First-principles data

At the PBEsol level, Lu4SnGe3O14 (R-3m) shows a mean electron mass of 0.31 electron masses.